DFT results

tetragonal La₂ScAlO₆ (No. 87), +3% biaxial strain in the (001) plane, other dimensions held by DFT-PBE (remark: doubtful) → orientationally averaged effective hole mass (harmonic average) 3.306 mₑ
trigonal PbSn₂C₃ (No. 156), -3% uniaxial strain along [0001], other dimensions held by HSE06@PBE → calculated smallest direct gap 0.818 eV